Calculated properties

When a Cl-on-O substitution in m-ZrO2 (oxygen site having 3 zirconium neighbours, mean distance 2.09 Å, excess of spin-up over spin-down worth 0 μB at charge +3 and 1 μB at charge +2, charge +2 relaxed to a metastable form) is calculated with r2SCAN (remark: it has rearranged away from the named sites; the same atoms are lower as another defect; one charge is never the lowest (negative U); one charge would lose its carrier to a band; such energies were too low in their lab check), the classical (Franck-Condon) emission energy for radiative electron capture at charge +3 is 1.04 eV. We ran DD-r2SCAN on a Zr-on-Si substitution neighboring a Si monovacancy in low quartz (SiO2) (total magnetization (μB): 0 for q = 0, 1 for q = -1) (remark: a lower electronic state was found; such values missed their lab check) and found that its classical (Franck-Condon) emission energy for radiative electron capture at charge 0 is 0.88 eV, its vertical photoionisation energy for electron release from charge state -1 is 10.09 eV, its vertical PL energy, valence band hole captured by the defect at q = -1 is 0.49 eV and its vertical photoionization energy for hole emission from charge state 0 is 9.70 eV. When a C-on-O substitution neighboring an O monovacancy in monoclinic Ga2O3 (O sites: CN = 4 to Ga, d_avg = 2.01 Å, and CN = 3 to Ga, d_avg = 1.87 Å, M = 0 μB (q = +2), 1 μB (q = +1), metastable at q = +1) is calculated with HISS (remark: one charge is never the lowest (negative U); the host also self-traps holes; such values missed their lab check), the vertical PL energy, valence band hole captured by the defect at q = +1 is 1.75 eV. When a Tc-on-Mg substitution in periclase (MgO) (total magnetization (μB): 3 for q = +2, 2 for q = +1) is calculated with HSE06 (remark: such energies were too low in their lab check), the classical (Franck-Condon) emission energy for radiative electron capture at charge +2 is 2.43 eV, the vertical photoionisation energy for electron release from charge state +1 is 4.79 eV, the vertical PL energy, valence band hole captured by the defect at q = +1 is 1.75 eV and the vertical photoionization energy for hole emission from charge state +2 is 4.11 eV. When a Mo-on-Si substitution in 3C-SiC [F-43m, no. 216] (total magnetization (μB): 0 for q = +2, 1 for q = +1) is calculated with r2SCAN (remark: such energies were too low in their lab check), the classical (Franck-Condon) emission energy for radiative electron capture at charge +2 is 1.03 eV, the vertical photoionisation energy for electron release from charge state +1 is 1.63 eV, the vertical PL energy, valence band hole captured by the defect at q = +1 is 0.10 eV and the vertical photoionization energy for hole emission from charge state +2 is 0.69 eV. We ran DD-r2SCAN on a substitutional Nb atom in cubic diamond (C) (total magnetization (μB): 0 for q = +1, 1 for q = 0) (remark: such values missed their lab check) and found that its classical (Franck-Condon) emission energy for radiative electron capture at charge +1 is 2.24 eV, its vertical photoionisation energy for electron release from charge state 0 is 3.59 eV, its vertical PL energy, valence band hole captured by the defect at q = 0 is 2.00 eV and its vertical photoionization energy for hole emission from charge state +1 is 3.34 eV. We ran DD-r2SCAN on a Ni-on-Ti substitution in rutile (TiO2) (total magnetization (μB): 1 for q = +1, 0 for q = 0) (remark: one charge is never the lowest (negative U); the spin is unsure; the same atoms are lower as another defect; depends on the cell's size; such values missed their lab check) and found that its classical (Franck-Condon) emission energy for radiative electron capture at charge +1 is 1.96 eV. When an Ag-on-Hf substitution in ordered Hf0.5Zr0.5O2 [Pc, no. 7] (total magnetization (μB): 0 for q = -1, 1 for q = -2) is calculated with r2SCAN (remark: the host also self-traps holes; such energies were too low in their lab check), the vertical PL energy, valence band hole captured by the defect at q = -2 is 0.49 eV and the vertical photoionization energy for hole emission from charge state -1 is 2.26 eV.